First-principles data

compound & method & valence offset (film less substrate) [eV] & conduction offset (film less substrate) [eV] \\
\hline
cubic RbI(110)/rhombohedral Al2O3(01-12), fit 2 & r²SCAN+rVV10 with HSE06 band edges & 1.54 & -2.05 \\
P-4m2 AlInAs2(100) [zincblende (110)] on C2/c Li3TaO4(001), fit 2 & r²SCAN+rVV10 with HSE06 band edges & 3.66 & -1.10 \\
orthorhombic SrBi2Ta2O9(100)/tetragonal ZnGa2Se4(100) & r²SCAN+rVV10 with HSE06 band edges & -2.37 & -1.06 \\
trigonal BaMg2P2(10-11)/olivine-type BeAl2O4(100) & r²SCAN+rVV10 with HSE06 band edges & 3.18 & -3.46 \\
Aea2 Si2CN4(100) on Pbcn MgNb2O6(010) & r²SCAN+rVV10 with HSE06 band edges & 1.32 & 1.90 \\
hexagonal SrP(10-10)/monoclinic BiVO4(110), fit 2 & r²SCAN+rVV10 with HSE06 band edges & 2.22 & 0.215 \\
P-1 HfZrO4(101) [baddeleyite (-101)] on I4/mmm KAgO(110) & r²SCAN+rVV10 with HSE06 band edges & -0.247 & 2.16 \\
R-3 ZnGeO3(0001) on P-3m1 CaZn2As2(0001) & r²SCAN+rVV10 with HSE06 band edges & -3.13 & 0.115 \\